formula, space group, case, functional, remark, extinction coefficient at 193 nm
trigonal LiRhSe₂, P-3m1, "neutral interstitial Rh, 36-atom cell", r2SCAN, doubtful, 1.631
GaN, -, -, PBEsol, doubtful, 1.458
SiGeO4, I-4, -, HSE06, doubtful: two programs disagree under PBEsol, 0.000